[rev-vdW-DF2] clean Ru(0001) surface, band of the antisymmetric deformation of CH3 bonded to N (mixed with the umbrella of CH3 bonded to N; the higher in wavenumber of 2 such; 16 modes per cell) at the reacting site after the step Ta(NMe2)5 → Ta(NMe2)4* + NMe2*, 1.0 nm² cell (remark: such values missed their lab check in r2SCAN+rVV10; the product may have lower forms): intensity-weighted centroid of the harmonic frequencies = 1439 1/cm
[r²SCAN] iron at the coincidence-lattice interface of copper (111) with the tantalum-terminated (0001) face of WC-type TaN, one solute atom per 0.66 nm², matched at 4:3 surface cells, rotated by 30°, TaN strained by -0.6% and -0.6% (remark: not checked against measurements; an idealized interface, with no sites tried inside the TaN): energy change on moving the solute from a substitutional site in bulk Cu to the most stable segregation site = -0.44 eV
[PBEsol on HSE06 geometries] alpha-aluminum(III) oxide, Ca_Al-Zr_Al complex, charge +2, spin 1, about C1 symmetry, nucleus: Al with 6 O at 1.79 to 2.16 Å, 2.16 Å from the atom with the most spin: ²⁷Al quadrupolar coupling constant = -7.16 MHz, atomic spin population (Voronoi partitioning) = -0.002 electrons
[HSE] baddeleyite-type hafnium(IV) oxide, Ti_Hf-H_i complex, net spin 1 μB at charge 0 and 0 μB at charge -1, in a metastable form at charge 0 (remark: one charge is never the lowest (negative U); a lower electronic state was found; the host also self-traps holes; such energies were too low in their lab check): vertical emission energy for radiative capture of a hole by the defect in charge state -1 = 1.13 eV
[r²SCAN] Ga-Zn-O in the amorphous phase (Ga:Zn at. ratio 1:2), O atom (bonded to 1 Ga and 3 Zn; to 1 Ga and 2 Zn without the defect; 3.36 Å from the defect) at an O vacancy holding one H (charge -1; as H on metal; the missing O was bonded to 1 Ga and 3 Zn; nearest metals Ga at 1.8 Å, Zn at 2.1 Å, Zn at 2.2 Å, Zn at 2.8 Å and Zn at 3.2 Å) (remark: such values missed their lab check; a learned potential made the glass; metals trap two of the electrons, and in HSE06 such forms are almost never as stable as charge +1): ¹⁷O NMR quadrupolar coupling parameter C_Q = 4.37 MHz, EFG asymmetry parameter η = 0.61
[DD-RSH-CAM] rhombohedral barium metatitanate, N_i defect: shortest N–O separation, defect charge +5 = 1.22 Å, shortest N–O separation, defect charge +3 = 1.23 Å, shortest N–O separation, defect charge +2 = 1.33 Å, shortest N–O separation, defect charge +1 = 1.21 Å, shortest N–O separation, defect charge 0 = 1.29 Å, shortest N–O separation, defect charge -1 = 1.38 Å
[rev-vdW-DF2] O absorbed interstitially just beneath the NiSi(010) surface with Ni/Si termination, axes b < a < c, the most weakly bound atom of an adsorbed layer of 10.4 O atoms/nm² (6 per cell), with the others left on the surface, most stable site 2.15 to 4.3 Å deep: vibrational wavenumber of O in the frozen host (lowest of its three modes) = 380 1/cm, middle of three vibrational eigenfrequencies with only the O atom free to move = 487 1/cm, ν_max(O) (highest of 3 modes, fixed host) = 595 1/cm
[r2SCAN on r2SCAN+rVV10 geometries] (001)-oriented anatase TiO2 after surface hydroxylation (4.7 × 10¹⁴ terminal OH groups/cm²), reacted Zr(NMe2)4 (turned into C8H26N4Zr (with H2 from the slab, on O)), coverage 0.78 per nm² (remark: the real surface's full reconstruction is left out; other products may be lower): change in vacuum level on adsorption (after minus before) = -1.32 eV